compound  space group  system  functional  remark  result
Hf2Ti2AuZn  Cm, #8  -  PET-OMat-S (machine-learned potential)  -  G_H 51.63 GPa; VRH Young's modulus 134.6 GPa; max. Γ phonon freq. (computed cell) 252.5 cm-1; energy of mixing ΔE_mix (reference states: Hf4AuZn and Ti4AuZn, both in space group C2/m) 13.31 meV/atom
D019 Ti3Al  -  Fe replacing Al, 1 in 6  LDA  doubtful: it includes the strain energy of another functional's geometry  energy of substitution 1.69 eV
InGa5Te6  Cm, #8  sheet, 2 layers  rev-vdW-DF2  -  ionization potential 5.08 eV
Ga4TeSSe2  P3m1, #156  -  MACE-MPA-0+D3(BJ) (machine-learned potential)  -  formation energy per atom -0.53 eV per atom
In5AlP4As2  Cm, #8  N replacing P (site 2 of 3), 1 in 12  r2SCAN  -  energy of substitution 1.10 eV
LaSi2TaO8  I-4m2  -  MACE-MPA-0 (machine-learned potential)  -  mean atomic volume 12.1 Å³/atom
Al4N3P  Pm, #6  O replacing N (site 1 of 3), under +1.5% of biaxial strain in the (001) plane (on the ordered crystal's own axes), 1 in 12  PBE  -  energy of substitution -0.91 eV
MnP-type NiSi (001) surface  -  11.0 Å film  r2SCAN  doubtful: it includes the strain energy of another functional's geometry  surface energy γ 2.03 J/m^2